Computed values

PBEsol predicts that tetragonal AuMgCu2 [#123] has a ρ × λ (directional average) of 7.899 10⁻¹⁶ Ω m², a (ρλ)_ab of 8.149 10⁻¹⁶ Ω m², a ρλ along the c-axis of 7.442 10⁻¹⁶ Ω m², a polycrystalline Poisson's ratio ν (Hill average) of 0.338, a longitudinal wave velocity of the polycrystalline aggregate of 4.230 km/s and a S-wave velocity of the polycrystalline material of 2.094 km/s. r2SCAN gives tetragonal SrZnIn2Sn [#107] (remark: doubtful) a ρ × λ (directional average) of 30.57 10⁻¹⁶ Ω m², a (ρλ)_ab of 25.04 10⁻¹⁶ Ω m² and a ρλ along the c-axis of 54.75 10⁻¹⁶ Ω m². PBEsol gives EuGe2-type BaSi2 (-0.75% biaxial strain in the (11-20) plane) (remark: doubtful) a ρ × λ (directional average) of 19.98 10⁻¹⁶ Ω m². PBEsol predicts that rhombohedral AlGeS2 [#166] has a ρ × λ (directional average) of 24.13 10⁻¹⁶ Ω m², a (ρλ)_ab of 23.50 10⁻¹⁶ Ω m², a ρλ along the c-axis of 25.52 10⁻¹⁶ Ω m², a polycrystalline Poisson's ratio ν (Hill average) of 0.318, a longitudinal wave velocity of the polycrystalline aggregate of 5.543 km/s and a S-wave velocity of the polycrystalline material of 2.862 km/s. PBEsol predicts that tetragonal TaPtAl [#107] has a ρ × λ (directional average) of 20.45 10⁻¹⁶ Ω m², a (ρλ)_ab of 17.61 10⁻¹⁶ Ω m², a ρλ along the c-axis of 30.21 10⁻¹⁶ Ω m², a polycrystalline Poisson's ratio ν (Hill average) of 0.314, a longitudinal wave velocity of the polycrystalline aggregate of 4.768 km/s and a S-wave velocity of the polycrystalline material of 2.483 km/s. PBEsol predicts that tetragonal ZrAuCu [#107] has a ρ × λ (directional average) of 29.75 10⁻¹⁶ Ω m², a (ρλ)_ab of 24.00 10⁻¹⁶ Ω m², a ρλ along the c-axis of 57.10 10⁻¹⁶ Ω m² and a polycrystalline Poisson's ratio ν (Hill average) of 0.387. PBEsol gives rhombohedral ScNbC2 [#166] a ρ × λ (directional average) of 26.75 10⁻¹⁶ Ω m², a (ρλ)_ab of 26.22 10⁻¹⁶ Ω m², a ρλ along the c-axis of 27.88 10⁻¹⁶ Ω m², a polycrystalline Poisson's ratio ν (Hill average) of 0.209, a longitudinal wave velocity of the polycrystalline aggregate of 8.956 km/s and a S-wave velocity of the polycrystalline material of 5.431 km/s. r2SCAN gives tetragonal BaPdTe2 [#119] a ρ × λ (directional average) of 30.55 10⁻¹⁶ Ω m², a (ρλ)_ab of 27.80 10⁻¹⁶ Ω m², a ρλ along the c-axis of 38.06 10⁻¹⁶ Ω m², a polycrystalline Poisson's ratio ν (Hill average) of 0.321, a longitudinal wave velocity of the polycrystalline aggregate of 3.438 km/s and a S-wave velocity of the polycrystalline material of 1.764 km/s. r2SCAN gives trigonal TiV5 [#164] (remark: doubtful) a ρ × λ (directional average) of 5.597 10⁻¹⁶ Ω m² and a (ρλ)_ab of 6.034 10⁻¹⁶ Ω m². PBEsol predicts that tetragonal Ni2CuSn [#139] has a ρ × λ (directional average) of 7.678 10⁻¹⁶ Ω m², a ρλ along the c-axis of 6.351 10⁻¹⁶ Ω m², a polycrystalline Poisson's ratio ν (Hill average) of 0.361, a longitudinal wave velocity of the polycrystalline aggregate of 5.011 km/s, a S-wave velocity of the polycrystalline material of 2.334 km/s and a Debye temperature from elastic constants of 334.6 K. PBEsol predicts that NbRhIr2 [P4/mmm] has a ρ × λ (directional average) of 10.93 10⁻¹⁶ Ω m², a (ρλ)_ab of 10.48 10⁻¹⁶ Ω m², a ρλ along the c-axis of 11.96 10⁻¹⁶ Ω m², a polycrystalline Poisson's ratio ν (Hill average) of 0.242, a longitudinal wave velocity of the polycrystalline aggregate of 5.982 km/s and a S-wave velocity of the polycrystalline material of 3.491 km/s. PBEsol gives trigonal WAlC2 [#156] a ρ × λ (directional average) of 15.30 10⁻¹⁶ Ω m², a (ρλ)_ab of 17.34 10⁻¹⁶ Ω m², a ρλ along the c-axis of 12.38 10⁻¹⁶ Ω m², a polycrystalline Poisson's ratio ν (Hill average) of 0.362, a longitudinal wave velocity of the polycrystalline aggregate of 5.862 km/s and a S-wave velocity of the polycrystalline material of 2.729 km/s. PBEsol predicts that tetragonal Nb2CuAl [#139] has a ρ × λ (directional average) of 10.37 10⁻¹⁶ Ω m², a (ρλ)_ab of 8.033 10⁻¹⁶ Ω m², a ρλ along the c-axis of 24.76 10⁻¹⁶ Ω m² and a polycrystalline Poisson's ratio ν (Hill average) of 0.351. vdW-DF2 predicts that MgNi2Ga [P4/mmm] has a ρ × λ (directional average) of 8.129 10⁻¹⁶ Ω m², a (ρλ)_ab of 7.741 10⁻¹⁶ Ω m², a ρλ along the c-axis of 9.036 10⁻¹⁶ Ω m² and a polycrystalline Poisson's ratio ν (Hill average) of 0.351. PBEsol gives tetragonal CdVPd2 [#123] a ρ × λ (directional average) of 9.706 10⁻¹⁶ Ω m², a (ρλ)_ab of 9.424 10⁻¹⁶ Ω m², a ρλ along the c-axis of 10.32 10⁻¹⁶ Ω m², a polycrystalline Poisson's ratio ν (Hill average) of 0.318, a longitudinal wave velocity of the polycrystalline aggregate of 5.035 km/s and a S-wave velocity of the polycrystalline material of 2.602 km/s. PBEsol gives tetragonal VRuSi [#107] a ρ × λ (directional average) of 10.86 10⁻¹⁶ Ω m², a (ρλ)_ab of 12.95 10⁻¹⁶ Ω m², a ρλ along the c-axis of 8.200 10⁻¹⁶ Ω m², a polycrystalline Poisson's ratio ν (Hill average) of 0.295, a longitudinal wave velocity of the polycrystalline aggregate of 7.066 km/s and a S-wave velocity of the polycrystalline material of 3.808 km/s.